Simulation summary

Formula  Symmetry  Method  Result  experiment
tetragonal RbBrF  No. 139  r2SCAN meta-GGA  density 3.82 g/cm³; energy above competing phases -19 meV/atom; cohesive energy 2.94 eV/atom  -
rhombohedral sodium protactinium oxide (NaPaO₃)  No. 161  r2SCAN+rVV10  density 6.89 g/cm³; energy above competing phases 26 meV/atom; cohesive energy 6.63 eV/atom  -
tetragonal lithium iridium hydride (Li₄IrH₄)  No. 87  r2SCAN+rVV10  density 4.64 g/cm³; energy above competing phases 4 meV/atom; cohesive energy 3.05 eV/atom; states at Fermi level 0.12 per eV per atom  -
rhombohedral yttrium molybdenum oxide (Y₆MoO₁₂)  No. 148  r2SCAN meta-GGA  density 5.33 g/cm³; energy above competing phases -1 meV/atom; cohesive energy 6.95 eV/atom  -
hexagonal thallium lead lanthanum chloride (TlPbLaCl₆)  No. 174  r2SCAN+rVV10  density 5.46 g/cm³; energy above competing phases 0 meV/atom; cohesive energy 4.00 eV/atom  -
rhombohedral CsBS₂  No. 167  r2SCAN meta-GGA  density 2.77 g/cm³; energy above competing phases -59 meV/atom; cohesive energy 4.24 eV/atom  -
trigonal potassium hafnium fluoride (K₂HfF₆)  No. 164  r2SCAN meta-GGA  density 4.38 g/cm³; energy above competing phases 25 meV/atom; cohesive energy 5.17 eV/atom  K2HfF6 (C2/c): density = 4.76 g/cm³
CuMgBO3  P21/m  r2SCAN+rVV10  density 4.19 g/cm³; energy above competing phases 87 meV/atom; cohesive energy 5.68 eV/atom  -
cubic IrZnGa₂ intermetallic  No. 225  r2SCAN meta-GGA  density 11.43 g/cm³; energy above competing phases 373 meV/atom; cohesive energy 3.63 eV/atom; states at Fermi level 0.45 per eV per atom  -
trigonal BaScPt₂Bi₂ intermetallic  No. 156  r2SCAN+rVV10  density 10.15 g/cm³; energy above competing phases 107 meV/atom; cohesive energy 4.89 eV/atom; states at Fermi level 0.35 per eV per atom  -
Ca2BN2I  R-3m  r2SCAN meta-GGA  density 3.38 g/cm³; energy above competing phases 16 meV/atom; cohesive energy 5.02 eV/atom  -
tetragonal strontium rhodium phosphide (SrRh₂P₂)  No. 139  r2SCAN meta-GGA  density 6.39 g/cm³; energy above competing phases 50 meV/atom; cohesive energy 4.94 eV/atom; states at Fermi level 0.58 per eV per atom  -
SrTeI  P21/c  r2SCAN+rVV10  density 5.30 g/cm³; energy above competing phases 16 meV/atom; cohesive energy 3.60 eV/atom  -
cubic zinc sulfide (ZnS₂)  No. 205  r2SCAN meta-GGA  density 4.09 g/cm³; energy above competing phases 145 meV/atom; cohesive energy 2.97 eV/atom  -
cubic YMgIr₄ intermetallic  No. 216  r2SCAN meta-GGA  density 14.26 g/cm³; energy above competing phases 16 meV/atom; cohesive energy 6.31 eV/atom; states at Fermi level 0.88 per eV per atom  -
rhombohedral Cs₂Ca(TeO₃)₂  No. 166  r2SCAN+rVV10  density 4.87 g/cm³; cohesive energy 4.25 eV/atom  -
ThPd3  I4/mmm  r2SCAN meta-GGA  density 12.27 g/cm³; cohesive energy 5.44 eV/atom; states at Fermi level 0.274 per eV per atom  -
trigonal calcium phosphide (Ca₃P₂)  No. 164  r2SCAN meta-GGA  density 2.28 g/cm³; energy above competing phases 16 meV/atom; cohesive energy 3.92 eV/atom  Ca3P2 (tetragonal): density = 2.51 g/cm³ (288 K)
cubic sodium palladium oxide (Na₃₂PdO₁₅)  No. 229  r2SCAN meta-GGA  density 2.59 g/cm³; energy above competing phases 41 meV/atom; cohesive energy 2.93 eV/atom  -
monoclinic thallium titanium oxide (Tl₂Ti₂O₅)  No. 12  r2SCAN meta-GGA  density 6.65 g/cm³; energy above competing phases 38 meV/atom; cohesive energy 5.54 eV/atom  -
Ca2MgGaN3  Cm  r2SCAN meta-GGA  density 3.59 g/cm³; energy above competing phases 31 meV/atom; cohesive energy 4.22 eV/atom  -
monoclinic bismuth copper oxide (BiCuO₂)  No. 11  r2SCAN+D4  density 7.99 g/cm³  -
tetragonal SrGeF₄  No. 129  r2SCAN meta-GGA  density 4.47 g/cm³; energy above competing phases 84 meV/atom; cohesive energy 4.70 eV/atom  -
tetragonal LaSbS  No. 139  DFT (PBEsol)  density 6.35 g/cm³; states at Fermi level 0.11 per eV per atom  -
tetragonal tin sulfide (SnS₂)  No. 141  r2SCAN+rVV10  density 4.11 g/cm³; cohesive energy 3.51 eV/atom  SnS2 (P-3m1): cohesive energy = 3.49 eV per atom (heats of formation); SnS2 (α): density = 4.5 g/cm³
monoclinic lanthanum aluminum nitride (LaAlN₂)  No. 15  r2SCAN meta-GGA  density 5.09 g/cm³; cohesive energy 5.57 eV/atom  -
KNa2Sb  Fm-3m  r2SCAN+rVV10  density 3.05 g/cm³; energy above competing phases -18 meV/atom; cohesive energy 2.08 eV/atom  -
rhombohedral SrZr₄(AsO₄)₆  No. 148  r2SCAN meta-GGA  density 3.80 g/cm³; energy above competing phases -4 meV/atom; cohesive energy 5.47 eV/atom  -
orthorhombic calcium aluminum boride (CaAlB₄)  No. 65  r2SCAN meta-GGA  density 3.00 g/cm³; energy above competing phases 83 meV/atom; cohesive energy 5.42 eV/atom; states at Fermi level 0.10 per eV per atom  -
tetragonal Mg₂Ir intermetallic  No. 139  r2SCAN meta-GGA  density 8.07 g/cm³; cohesive energy 3.87 eV/atom; states at Fermi level 0.29 per eV per atom  -
orthorhombic CaHfO₃  -  r2SCAN meta-GGA  density 6.97 g/cm³; energy above competing phases -38 meV/atom; cohesive energy 7.05 eV/atom  -
triclinic PdTeIBr  No. 2  r2SCAN+rVV10  density 6.32 g/cm³; energy above competing phases 7 meV/atom; cohesive energy 2.83 eV/atom  -